Calculated properties

We ran DD-r2SCANH with spin-orbit coupling on GeMoN₂S [P3m1] and found that its Eg^dir − Eg (DD-r2SCANH) is 0.43 eV.

We ran DD-r2SCANH with spin-orbit coupling on β-PbO [Pbcm] and found that its Eg^dir − Eg (DD-r2SCANH) is 0.40 eV.